At the r2SCAN level, one F atom captured by the Mo monovacancy in MoN (Pnma) (F next to 2 Mo and 3 N, host N displaced off the lattice sites) (remark: rough, from a coarse k-mesh) shows a relaxation volume ΔV_rel of 3.8 Å³.
At the HSE06 (relaxed in HSE06) level, interstitial H in amorphous In-Ga-Zn oxide (In:Ga:Zn = 3:1:2) (mean over samples, Fermi level at the conduction band minimum, against ½H2) (remark: a learned potential made the glass; the activation energy is too high, to judge by measurements) shows an E_form,min + E_mig (long-range), charge +1 of 0.01 eV.
At the RPBE//rev-vdW-DF2 level, Co(acac)3 adsorbed on Si-terminated CoSi2(111) precovered with 6.1 Co per nm² (1.49 nm² cell, acac: acetylacetonate) (remark: the same calculation in rev-vdW-DF2 missed its lab check on clean surfaces) shows an adsorption energy E_ads (negative = bound) of 0.98 eV and an E_ads − E_ads(clean surface), positive if weaker of -0.56 eV.
At the r2SCAN-D4/SMD//B3LYP-D4 level, the aqueous oxidation of the Si-Si bond of SiH2-Si on an edge of a ten-atom cage cut from silicon and capped with H, as on a (100) face (a cluster model of silicon) by H2SO5 (3 further explicit waters, etchant at 1 mol/L, its parts already together, one-step oxidation) (remark: this method missed its lab check) shows a G_rel of the reactant complex (RC) at 25 °C, with the infinitely separated reactants set to zero of 34.7 kJ/mol, a TS free energy vs. isolated reactants (2 new Si-O bonds, Si-Si and O-O cleaved, 2 H transfers) at 25 °C of 97.9 kJ/mol and a Gibbs free energy of the product complex relative to the separated reactants at 25 °C of -422.0 kJ/mol.
At the r2SCAN level, an O atom (bonded to 2 In and 2 Zn; 2.99 Å from the defect) at interstitial H (charge +1; as a hydroxyl; nearest metals Zn at 2.3 Å, Zn at 2.4 Å, Zn at 2.5 Å, Zn at 2.6 Å and Zn at 3.1 Å) in amorphous In-Zn oxide (In:Zn = 1:5) (remark: such values missed their lab check; a learned potential made the glass; the sign means little, as η is near 1) shows a C_Q(¹⁷O) of -2.35 MHz and an EFG asymmetry parameter η of 0.90.
According to RPBE at r2SCAN's lattice, an Al dopant on an Y site adjacent to an O monovacancy in C-type Y2O3 (charge -2, C1 symmetry, local vibrational mode: the 2nd highest of 2, mainly a stretch of O-Al) (remark: its lab check passed, but had no case like this; may lie within the host's longitudinal optical band) has a vibrational frequency in the harmonic approximation of 613 cm⁻¹.
According to r2SCAN+rVV10, the reaction N-H* + Ti(NMe2)4 → N-Ti(NMe2)3* + HNMe2 (first ligand exchange) on GaN(10-10) surface with one NH2 bonded to each topmost Ga atom and one H to each topmost N atom (0.99 nm² cell) has an ε_HOMO of the starting slab relative to the vacuum level of -5.09 eV, an E_LUMO − E_vac of the slab before reaction of -2.53 eV and an outward dipole change Δμ per cell (TS − initial surface) of 0.06 e Å.
At the r2SCAN level, C on Ga's site with added H near the interface of Si3N4 on the polar faces of GaN (3.7 Å into the GaN from interface 1, the Ga face, (0001), of GaN against Si3N4) (remark: one site in one model; not checked against measurements) shows a binding energy (bound if positive) versus interstitial H at a depth of 4.9 Å in GaN, Fermi energy at the CBM of GaN of 2.98 eV.
At the HSE06 level, Al on Zn's site in MgZn7Se8 (F-43m) (an ordered alloy, on the 24g site with 4 Se neighbours at a mean 2.46 Å, with the pure elements as reservoirs) (remark: not checked against measurements) shows a defect formation energy E^f for a mid-gap Fermi level of -0.39 eV, an equilibrium charge state for a mid-gap Fermi level of 1 e and a formation energy at the VBM for charge state +1 of -1.64 eV.
According to PBEsol, amorphous solid Ru35Zr65 (melt-quenched) (remark: not fully relaxed; a learned potential made the glass) has a g(E_F) of 0.94 states/(eV atom).
According to r2SCAN, an O atom (bonded to 2 In and 2 Ga; 3.28 Å from the defect) at interstitial H (charge -1; as H on metal; nearest metals Ga at 1.6 Å, Zn at 2.7 Å, Ga at 3.1 Å, Ga at 3.2 Å and Zn at 3.3 Å) in amorphous In-Ga-Zn oxide (In:Ga:Zn = 1:4:1) (remark: not checked against measurements; a learned potential made the glass; usually not the lowest form at this charge; without the cell's charged background, about 0.2 eV higher per unit of positive charge; with the core hole its sign may differ) has an initial-state oxygen 1s core-electron binding energy minus its mean value in the film without defects of 0.24 eV and an O 1s binding energy shift without final-state effects, relative to the same atom in the absence of the defect of -0.02 eV.
At the r2SCAN level, an In atom (bonded to 5 O; to 6 O without the defect; 3.75 Å from the defect) at an O vacancy (charge +2; the missing O was bonded to 3 In; nearest metals In at 2.3 Å, In at 2.3 Å, In at 2.6 Å, In at 3.0 Å and In at 3.5 Å) in amorphous In2O3 (remark: such values missed their lab check, which had only other elements; a learned potential made the glass; includes a lasting rearrangement of the glass) shows a C_Q (e²qQ/h) of ¹¹⁵In of 289 MHz and an EFG asymmetry parameter η of 0.49.
At the rev-vdW-DF2 level, the band of the antisymmetric C-H stretch of CH3 bonded to three Mo (one mode per cell) at the reacting site before the step Me* → CH2* + H* (earlier: Me is adsorbed alone) on pristine Mo(110) slab (1.1 nm² cell) shows a mean bond length ⟨r⟩ of the stretching bonds of 1.131 angstrom.
At the PBEsol on HSE06 geometries level, a Li dopant on a Ga site adjacent to a N dopant on an O site in β-Ga2O3 (charge +1, spin 1, on the Ga site with 4 O at a mean 1.84 Å and the O site with 3 Ga at a mean 1.91 Å, about C1 symmetry, nucleus: Ga with 5 O at 1.92 to 2.04 Å and 1 N at 2.20 Å, 2.2 Å from the atom with the most spin) (remark: the isotropic part lacks core polarization) shows a gallium-69 contact hyperfine constant of 74.3 MHz and a Ga-69 dipolar hyperfine constant A_dip (A∥ = A_iso + 2A_dip) of 8.63 MHz.
At the B3LYP-D4/C-PCM level, the intermediate in the aqueous cleavage of the Si-H bond of Si(SiH3)(OH)2-H (a cluster model of silicon) by HF with H3O⁺ (3 further explicit waters, etchant at 1 mol/L, its parts already together, associative path; at this point: adduct) shows a Si–H distance to the leaving group of 1.476 angstrom, a length of the new Si-F bond of 1.701 angstrom and a new bond–leaving group bond angle of 95 °.
At the PBEsol on HSE06 geometries level, a vanadium dopant on an Al site in α-Al2O3 (charge -1, spin 3/2, about C3 symmetry, nucleus: V with 6 O at 2.03 to 2.08 Å, part of the defect and with the most spin) shows an integrated spin magnetization in the atom's Voronoi volume of 2.570 electrons.
At the transition-state theory with Eckart tunneling on PW6B95-D3(BJ)//ωB97X-D3(BJ) level, the silylation channel of the gas-phase ZrF4 + SiH2Cl2 reaction leading to Zr(SiHCl2)F3 + HF (remark: not checked against measurements) shows a log₁₀ of the rate coefficient in cm³ molecule⁻¹ s⁻¹ at 100 °C in the high-pressure limit of -41.7, a log₁₀ of the rate coefficient in cm³ molecule⁻¹ s⁻¹ at 200 °C in the high-pressure limit of -35.8, a log₁₀ of the rate coefficient in cm³ molecule⁻¹ s⁻¹ at 300 °C in the high-pressure limit of -31.9 and a log₁₀ of the rate coefficient in cm³ molecule⁻¹ s⁻¹ at 400 °C in the high-pressure limit of -29.2.
According to PBEsol ΔSCF on r2SCAN geometries, a C dopant on a Si site adjacent to a Ti dopant on a Si site in beta-Si3N4 (charge -2, atom: C with 3 N at 1.41 to 1.53 Å and 1 Ti at 2.19 Å, part of the defect) (remark: such values missed their lab check; the ground state's spin is unsure) has a C 1s core-level binding energy shift relative to substitutional C on the Si site in charge state 0 of -3.89 eV.
At the TASK on r2SCAN+rVV10 geometries level, 2H-WSe2 (P63/mmc) with Te on 2.08% of the Se sites (6.7×10²⁰ cm⁻³) (bulk layered crystal, periodic array of neutral dopants, at the undoped r2SCAN+rVV10 lattice, no spin-orbit coupling) (remark: not checked against measurements) shows an energy of the conduction valley at 0.25 of the way from K to H relative to the band edge in the undoped host of 0.096 eV, a doping-induced change in the energy of the conduction valley at 0.25 of the way along K→H relative to the CBM of 0.032 eV, an energy of the K valence-band valley below the valence-band maximum in the undoped host of 0.222 eV and a doped-minus-undoped depth of the valence valley at K below the valence band edge of -0.010 eV.
At the PBEsol level, tetragonal (P42/nmc) HfO2 with Sr on 3.12% of the cation sites and W on 3.12% of the cation sites (stress-free, one quasi-random Hf30SrWO64 cell) (remark: the same calculation in r2SCAN+rVV10 missed its lab check; the tetragonal cell is distorted, and is tetragonal only on average; linear only in small fields) shows a mean static relative permittivity at constant strain of 37.8, a lowest eigenvalue of the clamped static dielectric tensor of 21.8, an ε_2^S (static, ε_1^S ≤ ε_2^S ≤ ε_3^S, principal values) of 41.9 and a greatest principal value of the static relative permittivity tensor at zero strain change of 49.7.
According to r2SCAN on HSE06 geometries, Au on Zr's site in monoclinic ZrO2 (P21/c) (charge -2, spin 1/2, about C1 symmetry, nucleus: Zr with 7 O at 2.00 to 2.28 Å, 3.67 Å from the atom with the most spin) has an integrated spin magnetization in the atom's Voronoi volume of 0.009 electrons.
According to HSE06, a S dopant on an O site adjacent to a Ti dopant on a Hf site in monoclinic HfO2 (P21/c) (charge +1, spin 1/2, on the O site with 3 Hf at a mean 2.08 Å, about C1 symmetry, nucleus: O with 3 Hf at 2.12 to 2.24 Å and 1 Ti at 2.45 Å, 2.72 Å from the atom with the most spin) (remark: this charge is never the stable one) has a smallest-magnitude principal value of the ¹⁷O hyperfine tensor of -2.22 MHz, an intermediate-magnitude principal value of the ¹⁷O hyperfine tensor of -2.39 MHz, an oxygen-17 hyperfine interaction tensor eigenvalue farthest from zero of -15.2 MHz and a core spin-polarisation contribution to A_iso(¹⁷O) of 3.42 MHz.
According to harmonic transition-state theory on optB88-vdW//rev-vdW-DF2, MoO2Br2* dissociation into MoO2Br* and Br* on Si-terminated Mo3Si(110) with 11.8 preadsorbed O atoms per nm² (1.35 nm² cell) (remark: the same calculation in rev-vdW-DF2 missed its lab check on clean surfaces' barriers; the surface itself rearranges; the layer rearranges into a higher form than its reference, and a lower one may exist; the layer has a lower arrangement that the search missed; the saddle has no imaginary mode on a rigid slab) has a log10 of the forward rate coefficient in s⁻¹ at 200 °C of 9.5, a log10 of the forward rate coefficient in s⁻¹ at 300 °C of 10.0 and a log10 of the forward rate coefficient in s⁻¹ at 400 °C of 10.4.
According to LAK on r2SCAN geometries, an O atom (bonded to 3 In and 1 Zn at 2.06 to 2.40 Å) in amorphous In-Zn oxide (In:Zn = 2:1) (defect-free, quenched sample 4) (remark: such values missed their lab check; a learned potential made the glass) has a C_Q(¹⁷O) of 2.76 MHz.
At the RPBE on rescaled rev-vdW-DF2 geometries level, outward Cl diffusion at ScSi(010) (Sc-terminated) (axes c < a < b, 1.7 Cl atoms/nm², from its most stable site 2.15 to 4.3 Å deep to that on the surface) (remark: not checked against measurements; metastable, as a structure with a displaced host atom lies over 1 eV lower; the saddle leads to a state with a displaced host atom; not the effective barrier, as the route passes a lower minimum that would trap the atom) shows an energy of the saddle point relative to the starting site, without zero-point energy of 1.32 eV.
At the optB86b-vdW on r2SCAN geometries level, vacancy-assisted vanadium migration in MoC (P-6m2) (on Mo's site, paired with a vacancy of Mo) (remark: not checked against measurements; activation energies built on it missed their lab check) shows a migration barrier within the (001) plane of 2.93 eV, an upper limit on the migration energy for diffusion in all three dimensions of 3.35 eV and an E_saddle,max (solute hops) − E_min (solute–vacancy pair) of 2.37 eV.
At the PBEsol on HSE06 geometries level, a Fe dopant on a Si site in zinc blende SiGe (an ordered alloy, charge -2, spin 2, about Td symmetry, nucleus: Ge with 4 Si at 2.39 to 2.40 Å, 9.92 Å from the atom with the most spin, mean of 12 alike) (remark: a mean over unlike nuclei or directions; the isotropic part lacks core polarization) shows an isotropic component of the germanium-73 hyperfine tensor of 0.14 MHz and a ⁷³Ge axial hyperfine parameter b (defined by A∥ = a + 2b) of -0.08 MHz.
According to r2SCAN, V_C near the interface of SiO2 on polar 4H-SiC surfaces (interface model 3) (1.2 Å into the 4H-SiC from interface 1, the Si face, (0001), of 4H-SiC against SiO2, at a site bonded to 4 Si) (remark: one site in one model; a metastable level in HSE06; the defect moves or rebonds away from this site; the same calculation in HSE06 missed its lab check) has an E_t − E_v (+2/+1), 4H-SiC of 1.06 eV and an E_t − E_v (+1/0), 4H-SiC of 0.85 eV.
At the PBEsol on HSE06 geometries level, a Si dangling bond (backed by two Si and one Ge, a centre of the Pb family) (charge -1; 0.7 Å into the Si0.5Ge0.5 from the interface; nearest its centre are Si at 0.0 Å, Si at 2.3 Å and Si at 2.3 Å) in a stack of SiO2 on (001)-oriented Si0.5Ge0.5 strained to match the silicon lattice (remark: atoms' shifts narrowly missed their lab check; one small model of the interface; the alloy is an ordered stand-in) shows a defect-induced initial-state Si 2p binding-energy shift for one atom 4.1 Å from the defect center (lower-valued of 2 site types at that distance) of -0.38 eV, a defect-induced Si 2p core-level binding energy shift (initial-state approximation, single atom at 4.1 Å from the defect centre, higher-valued of 2 groups there) of -0.26 eV, a defect-induced Si 2p BE shift in the initial-state approximation (one atom, 4.2 Å from the defect center) of -0.32 eV and a defect-induced Ge 2p BE shift in the initial-state approximation (one atom, 4.2 Å from the defect center) of -0.35 eV.
According to r2SCAN + transition-state theory, interstitial H in amorphous In-Sn-Zn oxide (In:Sn:Zn = 3:1:2) (145-atom sample no. 5) (remark: a learned potential made the glass; the activation energy is too high, to judge by measurements on In-Ga-Zn oxides) has a log10 of the defect diffusion coefficient in cm²/s for charge state +1 at 100 °C of -18.3, a log10 of the defect diffusion coefficient in cm²/s for charge state +1 at 200 °C of -15.0, a log10 of the defect diffusion coefficient in cm²/s for charge state +1 at 300 °C of -12.9 and a log10 of the defect diffusion coefficient in cm²/s for charge state +1 at 400 °C of -11.5.
At the PBEsol on r2SCAN geometries level, an In dopant on a Si site in TiSi2 (Cmcm) (the lowest of the inequivalent sites, rich limits set by the pure elements or spontaneous vacancies, ignoring other compounds) (remark: not checked against measurements) shows a solution energy of In under Ti-rich conditions, relative to bulk In of 0.43 eV and a solution energy of In under Si-rich conditions, relative to bulk In of 1.44 eV.
At the ωB97M-V/C-PCM//B3LYP-D4 level, hydrolytic cleavage of the silicon–oxygen bond of the SiO2 model compound SiF3-OSi(OH)3 by H2O in an aqueous medium (6 further explicit waters, in pure water, an alternative to the lowest path found, associative path) (remark: this method missed its lab check; rough, as a constrained structure stands in for a saddle) shows a Gibbs free energy barrier at 25 °C (largest rise from the reactants or any preceding minimum) of 26.1 kJ/mol.